{"formula": "Mg4Pd2InGa", "sg": "P-6m2", "xc": "r²SCAN", "interband ε_2 at 3 eV": 15, "interband ε_2 at 5 eV": 4.0}
{"formula": "La5Fe2B6", "sg": "R-3m", "xc": "r²SCAN", "formation enthalpy [eV per atom]": -0.34}
{"formula": "Mn3Pd5", "sg": "Cmmm", "xc": "r²SCAN", "Mn 3d PDOS per atom integrated over occupied states": 5.4, "mean energy of the filled manganese 3d states measured from the Fermi level [eV]": -3.13, "Pd 4d PDOS per atom integrated over occupied states": 9.4, "mean energy of the filled palladium 4d states measured from the Fermi level [eV]": -2.80}
{"formula": "Ni7SbAs2", "sg": "I4/mmm", "xc": "r²SCAN", "wavelength at the reflectance minimum [nm]": 420, "reflectance at the dip [%]": 36}
{"formula": "La4Pd5Au2", "sg": "P2/m", "xc": "r²SCAN", "interband ε_2 at 0.5 eV": 62, "interband ε_2 at 0.75 eV": 40, "interband ε_2 at 1 eV": 28, "interband ε_2 at 1.25 eV": 22, "interband ε_2 at 1.5 eV": 15, "interband ε_2 at 2 eV": 12}
{"formula": "Hf6MnRu5", "sg": "Immm", "xc": "r²SCAN", "optical absorption per unit volume of a small spherical particle in water between 400 and 700 nm [μm²/μm³]": 9.5, "optical absorption per unit volume of a small spherical particle in water between 700 and 1350 nm [μm²/μm³]": 4.1}
{"formula": "HfTaNiP", "sg": "P21/m", "xc": "r²SCAN", "formation enthalpy [eV per atom]": -0.89}
{"formula": "strontium sulfate", "sg": "P6_422", "xc": "r²SCAN", "average atomic basin volume of strontium from Bader analysis [Å^3]": 17.1, "average atomic basin volume of sulfur from Bader analysis [Å^3]": 3.5, "average atomic basin volume of oxygen from Bader analysis [Å^3]": 16.7}
{"formula": "SrCaY2", "sg": "P4mm", "xc": "r²SCAN", "plasma frequency [eV]": 1.56, "Fermi velocity v_F (rms) [×10⁵ m/s]": 2.11, "ρλ [×10⁻¹⁶ Ω m²]": 46.9, "minimum unscreened plasma frequency [eV]": 0.87, "largest intraband plasma frequency [eV]": 1.81, "ρ_0λ along the best axis [×10⁻¹⁶ Ω m²]": 35.3}
{"formula": "HfMoFe4", "sg": "F-43m", "xc": "r²SCAN + SOC", "spin magnetisation [T]": 1.36}
{"formula": "Pd13Cu2", "sg": "P-1", "xc": "r²SCAN", "stiffness coefficient c24 [GPa]": 0.4, "stiffness coefficient c25 [GPa]": -2.3, "stiffness coefficient c26 [GPa]": 0.1, "stiffness coefficient c34 [GPa]": 1.0, "stiffness coefficient c35 [GPa]": -1.5, "stiffness coefficient c36 [GPa]": 20.7}
{"formula": "Ca2MnIr2", "sg": "Immm", "xc": "r²SCAN", "Ca 3d PDOS at E_F (states/eV/Ca atom)": 0.20, "Mn 3d PDOS at E_F (states/eV/Mn atom)": 0.25, "Ir 5d PDOS at E_F (states/eV/Ir atom)": 0.51}